We ran DFT-PBEsol on Ru6MoW (P-6m2, No. 187) and found that its electronic density of states near the Fermi level (within about 0.4 eV) is 0.967 states/eV per atom.
We ran DFT-PBE on a neutral aluminum self-interstitial (Al_i) in cubic Laves phase Al2Sr (supercell of 24 atoms) and found that its electronic density of states near the Fermi level (within about 0.4 eV) is 0.427 states/eV per atom.